DFT results

Task: estimate the strained cells' levels (r2SCAN, without spin-orbit coupling) result for CuGa5Te8 (P-42m).
Answer: hole deformation potential Ξ_h 1.9 eV

Task: estimate the DFT (r2SCAN) result for Y2Cu2Si3 (Cmcm).
Answer: λ⟨ω²⟩ 165 meV² and ω_log (r2SCAN, with any SOC correction) 20.8 meV

Q: What does DFT (r2SCAN) give for CaSc4O6 (Cmcm)?
A: The V/N is 12 Å3/atom.

Task: estimate the DFT (r2SCAN) result for the YNbN2 (10-10) surface (P6_3/mmc).
Answer: surface formation energy 2.1 J/m^2

Task: estimate the DFT (r2SCAN) result for Cu2MgSiSe4 (Pmn2_1) (temperature: 600, carriers: holes, doping: 19).
Answer: p-type power factor anisotropy at 600 K (AMSET, best-axis peak over worst-axis value at the same doping) 3.4, peak p-type ZT at 600 K with an assumed lattice thermal conductivity 0.35, hole deformation potential Ξ_h 1.0 eV, electronic dielectric constant supplied to AMSET 7.0, relative permittivity ε_r (static, AMSET input) 9.0 and polar phonon effective energy ħω_eff 35 meV

Task: estimate the DFT (r2SCAN) result for TaO (tantalum monoxide) (Pm-3m).
Answer: √⟨v_F²⟩ 7.12 10⁵ m/s, ω_p (E ∥ a) 5.32 eV, Drude plasma frequency for E ∥ b 5.32 eV and c-axis plasma frequency 5.32 eV

Task: estimate the r2SCAN+rVV10 result for SrBi3O6 (R-3).
Answer: maximum local moment m_max 0.25 μ_B, spontaneous magnetization 0.07 T, magnitude of the spin polarisation of the Fermi-level density of states 63 % and energy advantage of parallel spin alignment over the best alternative arrangement 4 meV per magnetic atom

Task: estimate the HSE06 with spin-orbit coupling where it matters, at 300 K result for spinel cadmium thioaluminate.
Answer: HSE06 density-of-states hole mass m_dh 4.02 m0